DFT results

[PBEsol] Fe₂CoNi₃(112̄0) surface (P3̄m1), 4.9 Å thin film: average distance from each atom to its closest neighbor = 2.374 Å, slab thickness d between the centres of the outermost atoms = 3.661 Å, min. internuclear distance = 2.336 Å
[r2SCAN] In₂Al₂N₃P(112̄0) surface (P3m1), 5.1 Å thin film: average distance from each atom to its closest neighbor = 1.995 Å, slab thickness d between the centres of the outermost atoms = 4.803 Å, min. internuclear distance = 1.786 Å
[r2SCAN] V5Al3 (I-4m2), (100) surface, 7.4 Å film: average distance from each atom to its closest neighbor = 2.567 Å, slab thickness d between the centres of the outermost atoms = 5.934 Å, min. internuclear distance = 2.449 Å
[r2SCAN] Nb₂Cu(101) surface (I4/mcm), 7.6 Å thin film: average distance from each atom to its closest neighbor = 2.573 Å, slab thickness d between the centres of the outermost atoms = 6.031 Å, min. internuclear distance = 2.432 Å
[PBEsol] Li3PrSb2 (P-3m1), (10-10) surface, 3.9 Å film: average distance from each atom to its closest neighbor = 2.771 Å, slab thickness d between the centres of the outermost atoms = 3.231 Å, min. internuclear distance = 2.657 Å
[PBEsol] LaVN2 (P3121), (10-10) surface, 16.0 Å film: average distance from each atom to its closest neighbor = 1.995 Å, slab thickness d between the centres of the outermost atoms = 15.33 Å, min. internuclear distance = 1.719 Å
[PBEsol] Ce2O2S (P-3m1), (11-20) surface, 3.9 Å film: average distance from each atom to its closest neighbor = 2.281 Å, slab thickness d between the centres of the outermost atoms = 2.042 Å, min. internuclear distance = 2.149 Å
[r2SCAN] PtPb₂(100) surface (I4/mcm), 7.0 Å thin film: average distance from each atom to its closest neighbor = 2.778 Å, slab thickness d between the centres of the outermost atoms = 5.524 Å, min. internuclear distance = 2.744 Å